Simulation summary

Formula	Space group	Case	Theory	Remark	Result
an extra Mg atom in amorphous HfO2	-	Fermi level at mid-gap	HSE06 on r2SCAN geometries	not checked against measurements; a learned potential made the glass	charge state with the lowest formation energy 2 e
elementary step cyclo[CH2CH2CH2CH2CH2CH]* → cyclo[CH2CH2CH2CH2CHCH]* + H* on the Si/Ti-terminated Ti5Si3(0001) surface	-	-	harmonic transition-state theory on optB88-vdW//rev-vdW-DF2	the same calculation in rev-vdW-DF2 missed its lab check on barriers; the program warned about an electronic state	log10 of the forward rate coefficient in s⁻¹ at 200 °C 4.5; log10 of the forward rate coefficient in s⁻¹ at 300 °C 6.0; log10 of the forward rate coefficient in s⁻¹ at 400 °C 7.1; log10 of the site-normalized backward rate constant in s⁻¹ at unit coverages, 300 °C -0.8
diamond cubic Si	No. 227	Se_Si–Ni_i pair, M_tot = 1 μ_B at q = +1, M_tot = 0 μ_B at q = 0	HISS	such barriers missed their lab check, and real ones can be far lower	E_b (Marcus), electron capture, q = +1 0.31 eV
ordered Hf0.5Zr0.5O2	No. 7	F_O–Y_Hf pair, polar o-phase, (001) planes stacked Hf/Zr/Hf/Zr, q = +1, spin state S = 1/2, O site with a first shell of 2 Hf + 1 Zr at d_avg = 2.11 Å, local symmetry ~C1	DD-PBE0 on HSE06 geometries	a lower, rearranged state exists	total fluorine spin population 0.00 electrons; total hafnium spin population -0.01 electrons; total oxygen spin population 1.04 electrons; total yttrium spin population 0.00 electrons; total zirconium spin population -0.03 electrons
SiHMe3 adsorbed on amorphous Al2O3 with 7.2 F per nm²	-	non-dissociative adsorption, θ = 0.90 nm⁻²	rev-vdW-DF2//r2SCAN+rVV10	not checked against measurements; one small patch, and a learned potential made the glass; the surface is metastable, as it has a lower form	adsorption energy, negative when adsorption is favourable -0.84 eV
the reaction HI* → H* + I* on Ru(0001) precovered with 5.9 C2H5 per nm²	-	1.02 nm² cell	RPBE//rev-vdW-DF2	the barrier may be too low, as DFT didn't follow the whole path	activation energy from the adsorbed reactant 0.55 eV; reverse activation barrier from the separately adsorbed products 2.07 eV; transition-state energy relative to the gas-phase reactant 0.64 eV
gaseous Ta((CH3)3CN)(N(CH3)2)2(HCOO)	-	-	ωB97X-D3(BJ)	-	electric dipole moment 0.63 D
amorphous In-Ga oxide (In:Ga = 1:2)	-	O atom (bonded to 1 In and 2 Ga at 1.86 to 2.20 Å), defect-free, quenched sample 5	LAK on r2SCAN geometries	such values missed their lab check; a learned potential made the glass	nuclear quadrupole coupling constant C_Q of ¹⁷O 3.77 MHz
(101) face of α-cristobalite SiO2 carrying 4.9 NH2 per nm²	-	etch step (*O)3Si(NH2) + H2O(g) → (*O)3Si(OH) + NH3(g) (H2O replacing NH2), 1.63 nm² surface cell	transition-state theory on rev-vdW-DF2//r2SCAN+rVV10	r2SCAN+rVV10 missed its lab check on barriers; the surface is metastable, as it has a lower form	decadic logarithm of the barrier-crossing frequency per vacant site in s⁻¹ from the gas at 1 Torr and 25 °C -11.9; decadic logarithm of the barrier-crossing frequency per vacant site in s⁻¹ from the gas at 1 Torr and 250 °C -6.1; decadic logarithm of the barrier-crossing frequency per vacant site in s⁻¹ from the gas at 1 Torr and 600 °C -2.9; log10 of the rate constant in s⁻¹ for passage from the adsorbed state through the TS at 25 °C -9.1; log10 of the rate constant in s⁻¹ for passage from the adsorbed state through the TS at 250 °C -0.2; log10 of the rate constant in s⁻¹ for passage from the adsorbed state through the TS at 600 °C 4.5
monoclinic Ga2O3	-	Be_Ga–Mg_Ga pair, charge -1, spin 1/2, on the Ga site with 4 O at a mean 1.84 Å and the Ga site with 6 O at a mean 2.00 Å, about C1 symmetry, nucleus: O with 3 Ga at 1.86 to 1.96 Å, 2.61 Å from the atom with the most spin	DD-PBE0 on HSE06 geometries	-	¹⁷O isotropic hyperfine coupling constant -19.9 MHz; electron–nuclear dipolar coupling constant T for ¹⁷O (A∥ = A_iso + 2T) -14.6 MHz; C_Q(¹⁷O) 4.43 MHz; Voronoi spin population of the atom 0.081 electrons
vacuum-separated ZrO2 (111) slab containing 6 cation layers and constructed from the monoclinic structure (space group P21/c)	-	bare, 1 La_Zr and 1 H_i per 49 Å² cell, dopant sites in the first subsurface cation layer	r2SCAN+rVV10	not checked against measurements	solution energy relative to hexagonal La2O3, H2O and monoclinic ZrO2 -0.124 eV per La; E_vac offset change vs. undoped film (dopant-side face − far face) 0.02 eV
Si2Cl6* dissociating to SiCl2SiCl3* + Cl* on Ni/Si-terminated NiSi(111) at 1.9 acac/nm²	-	1.54 nm² cell, acac: acetylacetonate	RPBE//rev-vdW-DF2	the reactant is unbound in this method, so this means little	activation energy from the adsorbed reactant 1.39 eV
T-phase (P42/nmc) Hf0.5Zr0.5O2 (101) film with 6 layers of metal ions and vacuum on both sides	-	indexed on a 3.6 × 3.6 × 5.2 Å cell, Hf and Zr in alternate planes, bare, doped with 1 Ta for Hf and 1 N for O per 45 Å² cell, dopants in the outermost cation layer	r2SCAN+rVV10	this method missed its lab check; the doped film is only metastable; the doped film is only metastable with the dopants in the middle	E_seg (vs. film center, < 0 favorable) -0.366 eV per Ta
Sr adatom on a free-standing 1T-ZrS2 monolayer containing a single top-layer S vacancy	-	transition-state structure for through-plane migration across the sheet	r2SCAN+rVV10	-	E_def of the sheet 4.52 eV
amorphous Ga-Zn-O with Ga:Zn = 1:5	-	Zn atom (bonded to 5 O at 2.01 to 2.24 Å), melt-quench model no. 3, without defects	r2SCAN with semicore states	such values missed their lab check; a learned potential made the glass	⁶⁷Zn quadrupole coupling C_Q (eQV_zz/h) 9.4 MHz
amorphous In-Ga oxide (In:Ga = 1:1)	-	Ga atom (bonded to 4 O; 2.77 Å from the defect) at an O vacancy holding two H (charge +2; as one H on metal and a hydroxyl; the missing O was bonded to 2 In and 2 Ga; nearest metals Ga at 2.0 Å, In at 2.3 Å, Ga at 2.3 Å, In at 3.0 Å and In at 3.3 Å)	LAK on r2SCAN geometries	such values missed their lab check; a learned potential made the glass	⁷¹Ga quadrupolar coupling constant C_Q 23.6 MHz